{"compound": "orthorhombic CuFeCoSnGe", "space_group": "Pmma", "system": "parallel spins", "method": "DFT (LDA)", "net moment [μB/atom]": 0.09}
{"compound": "tetragonal SrLa3Mg4", "space_group": "P4/mmm", "method": "PET-OMat-S (machine-learned potential)", "volume [Å³/atom]": 32.4}
{"compound": "orthorhombic AgCu2O4", "space_group": "Imma", "system": "-0.5% (010) biaxial strain", "method": "DFT (r2SCAN)", "reflectance at 589 nm [%]": 36.02, "refractive index at 589 nm": 2.783, "extinction coefficient at 589 nm": 1.757, "refractive index at 193 nm": 1.674, "extinction coefficient at 193 nm": 1.017}
{"compound": "fcc Ar", "system": "P = 6 GPa", "method": "DFT (LDA)", "computed smallest direct gap [eV]": 9.211, "measured": "Ar (fcc, Fm-3m) at ambient pressure: band gap 14.2 eV"}
{"compound": "orthorhombic C4H6Te2", "space_group": "Fdd2", "method": "PBEsol+D3(BJ)", "volume [Å³/atom]": 13.6}
{"compound": "monoclinic TaNbI6Br2", "space_group": "C2", "system": "-1.5% axial strain in the [010] direction", "method": "HSE06+D3", "mean electron mass [m_e]": 1.47}
{"compound": "monoclinic CaCoF5", "space_group": "C2/m", "method": "DFT (PBEsol)", "energy of formation [eV/atom]": -2.66}
{"compound": "orthorhombic Rb2SnPo2", "space_group": "Ibam", "method": "DFT (r2SCAN)", "hole mass (harmonic mean over directions) [m_e]": 1.135}
{"compound": "tetragonal RuPtAl2", "space_group": "P4/mmm", "method": "PET-OMat-S (machine-learned potential)", "volume [Å³/atom]": 13.9}
{"compound": "Sr2AlNbO6", "space_group": "Fm-3m", "system": "-1.5% biaxial strain in the (001) plane", "method": "hybrid DFT (HSE06)", "volume [Å³/atom]": 11.5}
{"compound": "trigonal Cd5SnS5Se", "space_group": "P3m1", "system": "in the unit cell of Pb5SnS5Se", "method": "DFT (LDA)", "remark": "doubtful: the gap is so narrow that the bands may be crossed or inverted", "computed band gap [eV]": 0.14}
{"compound": "trigonal Pb2CdSnSe4", "space_group": "P3m1", "method": "DFT (PBEsol)", "mean electron mass [m_e]": 0.38}